ScNi₃Si₂ [C2/m] by r2SCAN -> enthalpy of formation -0.8 eV atom⁻¹
YAuZn11 [C2/m] by r2SCAN -> enthalpy of formation -0.2 eV atom⁻¹
Hf₄PdCu [Cmmm] by r2SCAN -> width of the hyperbolic energy window 0.00 eV, C* 2, lightness L* 80, a* (redness/greenness) -1, CIELAB yellow-blue coordinate b* 1, minimum plasma frequency over polarization directions 3.40 eV
Tl2Mn2(SO4)3 [P213] by r2SCAN+U (remark: the magnetic order is undecided) -> maximum magnetic moment on an individual atom 4.31 μB, magnetization 0.00 T, energy of the lowest non-ferromagnetic order relative to the ferromagnetic state -3 meV per magnetic atom
Mg3Nb2O8 [I41/a], (121) surface by r2SCAN -> surface energy 0.9 J m⁻²
lanthanum monosilicate [C2/c] by BSE on r2SCAN -> linear dichroism at the O 1s absorption edge 0.82 Mb, redshift of the first oxygen K-edge peak from the conduction band onset by the Bethe-Salpeter equation 1.0 eV
KMn₆O₁₂ [I4/m] by HSE06, on the structure from r2SCAN+U -> ε_∞ 6.08
ordered ZnTe₀.₅S₀.₅(010) surface [Cm] by r2SCAN+rVV10 -> valence band maximum below the vacuum level 5.8 eV
FeAlTiO5 [Cmc21] by r2SCAN+U -> shear modulus G 86 GPa, modulus of elasticity 226 GPa
TbMn₄Al₈ [I4/mmm] by r2SCAN -> ρ_calc 4.91 g cm⁻³, energy relative to the most stable decomposition products -9 meV atom⁻¹, Fermi-level density of states 0.30 per eV per atom
HfTa₃Si₂ [Fmm2] by linear response in r2SCAN -> dimensionless e-ph coupling constant 0.44
hcp elemental cadmium [P6₃/mmc], spin-orbit: if heavy by isotropic Eliashberg theory in r2SCAN -> isotropic Eliashberg T_c 2.3 K; vs measured: superconducting temperature 0.515 K
LaHBr₂ [P6₃/mmc] by r2SCAN+rVV10 -> ρ_calc 4.91 g cm⁻³, energy relative to the most stable decomposition products -43 meV atom⁻¹, cohesion energy 4.22 eV atom⁻¹
zirconium orthogermanate [I4₁/amd] by r2SCAN -> net magnetic moment μ 0.0 Bohr magnetons per atom
Y₅In₂O₂ [Imma] by anisotropic Eliashberg theory in r2SCAN -> anisotropic Eliashberg T_c (r2SCAN, with any spin-orbit correction) 0.0 K
CdGe₂O₅ [P-1] by r2SCAN -> enthalpy of formation -1.7 eV atom⁻¹